First-principles data

barium zirconium molybdenum oxide Ba24Zr5MoO36 [P-3] / DFT (r2SCAN) / atomic volume 18 Å³ per atom